DFT results

We ran r²SCAN+rVV10 on a sheet of MnTe2 [P-3m1] (3 layers) and found that its net moment is 1.0 μB per atom.